[r²SCAN+rVV10] Cs2KLuI6 [Fm-3m]: heat of formation = -1.67 eV/atom
[r²SCAN] Pt5InSi [P4/mmm]: charge-current spin polarization P_j (majority spin positive) = 0.0 %, ħω_p (minimum over directions) = 4.25 eV, largest plasma energy ħω_p along any direction = 4.79 eV, resistivity–mean free path product = 14.3 10⁻¹⁶ Ω m², ρ_0λ along the optimal transport axis = 13.6 10⁻¹⁶ Ω m², ρ_0λ along the worst transport axis = 15.9 10⁻¹⁶ Ω m²